Simulation summary

Task: estimate the LDA result for SrS3 (Aea2) (biaxially strained by +2.4% in the (001) plane, cell otherwise fixed).
Answer: hole conductivity effective mass (directional harmonic mean) 0.618 m_e, strain energy 8.075 meV atom⁻¹ and mean in-plane normal stress in the tension-positive convention 2.199 GPa

Task: estimate the HSE06 result for TaMo2 (Fd-3m).
Answer: bulk modulus K 256 GPa

Q: What does HSE06+BSE give for BaLaZnNbO6 (P1) (remark: doubtful)?
A: The binding energy of the lowest Q = 0 exciton is 0.534 eV, the first bright exciton energy E_X is 4.364 eV and the refractive index at 589 nm including excitonic effects is 2.273.

Q: What does PBEsol give for TaCoNiGa (P4/nmm)?
A: The magnetization M is 0.21 μB/atom.

Q: What does PBEsol give for Mo3GaC2 (P63/mmc)?
A: The bulk modulus K is 239 GPa.

Task: estimate the SevenNet-0 (machine-learned potential) result for NaLi2IrH6 (P-3m1).
Answer: average volume per atom 11.9 Å3/atom

Q: What does LDA give for V2PdCu (P4/mmm) (+1.5% shear strain between [001] and [110])?
A: The electronic DOS in a window of about ±0.2 eV centered on the Fermi energy is 1.009 states/eV per atom and the average band velocity magnitude at E_F is 3.076 10⁵ m/s.

Task: estimate the PBEsol result for Ru5NiCu4 (P3m1) (remark: doubtful).
Answer: maximum local spin moment 0.242 μB

Task: estimate the PBEsol result for Ba2CPNIBr (Pm).
Answer: average volume per atom 31.2 Å3/atom

Q: What does MACE-MPA-0 (machine-learned potential) give for V4Mn (I4/m)?
A: The average volume per atom is 12.7 Å3/atom.

Task: estimate the HSE06+D3(BJ) result for C4H8N2S4 (C2/m).
Answer: calculated band-gap energy 1.72 eV

Q: What does PBEsol give for CdZn3GeO6 (R3m)?
A: The ΔE_f is -1.30 eV per atom.

Task: estimate the SCAN+rVV10 result for NbMo2Se4Te2 (P-6m2).
Answer: average volume per atom 23.1 Å3/atom

Q: What does HSE06 give for YTeF (P63/mmc) (+3.6% [11-20] uniaxial strain)?
A: The calculated band-gap energy is 1.13 eV.

Task: estimate the PBEsol result for Cs2CoF6 (Fm-3m) (remark: doubtful).
Answer: ΔE_f -2.31 eV per atom

Task: estimate the r2SCAN result for Cs3Na3Bi2 (P3m1).
Answer: average volume per atom 45.8 Å3/atom